formula  system  theory  remark  result
gas-phase dissociative ionization e⁻ + InH2(OiPr) → InH(OiPr) + H⁺ + 2 e⁻  -  B2GP-PLYP-D3(BJ)//ωB97X-D3(BJ)  not checked against measurements  thermodynamic threshold (T = 0 K) 16.41 eV
hydroxylated monoclinic ZrO2(-111), with 4.5 bridging OH per nm²  O atom (in C2F3O2; bonded to C; accepting 2 H bonds from O) of reacted CF3COOH (split into C2F3O2 (on Zr) and H (on O)), coverage 0.75 per nm²  r2SCAN on r2SCAN+rVV10 geometries  other products may be lower  ground-state q_Bader(O) -1.20 e; Q_Bader of O (final state, incl. core-hole charge) -0.69 e; Bader electrons gained by the adsorbate upon core-hole creation (overestimates the charge transfer) 0.19
amorphous SiO2 surface with an OH density of 4.1 nm⁻²  reaction [C4H9O3P]H* + RuO4 → [C4H9O3P]ORuO2(OH)* at a full inhibitor layer of butylphosphonic acid (bound by BuPO3H2 + OH* → PC4H10O3* + H2O; 3.4 per nm²), less one molecule per cell,, 1.45 nm² supercell, gas pressure 10 Pa  transition-state theory on rev-vdW-DF2//r2SCAN+rVV10  not checked against measurements; one patch of a glass that a learned potential made; the slab has a lower form; with estimated vibrations  log10 of the net rate per site in s⁻¹ at 150 °C, ignoring competing reactions -6.4; log10 of the net rate per site in s⁻¹ at 250 °C, ignoring competing reactions -5.1; log10 of the net rate per site in s⁻¹ at 350 °C, ignoring competing reactions -5.0
OH adsorbed on Mo(111)  supercell area of 1.2 nm²  r2SCAN+rVV10//rev-vdW-DF2  at best metastable in rev-vdW-DF2  E_form per adsorbate (mean, 13.3 nm⁻², reference states H2O(g), H2(g)) -1.25 eV